Compound; Space group; Theory; Calculated lowest direct bandgap [eV]
Tl2PtAs2S6; P-3; HSE06 hybrid DFT; 1.83